K2MgCdSb2 [P-4m2] | r²SCANh | computed smallest direct gap 1.268 eV
Be2Li2PSb [#99], fixed Li2Be2PAs cell | M06-2X | computed smallest direct gap 3.304 eV
Al2InP2Sb [#8], +2.4% [100] uniaxial strain | SOGGA11-X | computed smallest direct gap 3.345 eV
Ga3InP2Sb2 [#115] | r2SCAN | computed smallest direct gap 0.398 eV